Computed values

Mg6SSe5 (#156) was studied in HSE06+D3(BJ), where its calculated band gap Eg equals 3.62 eV.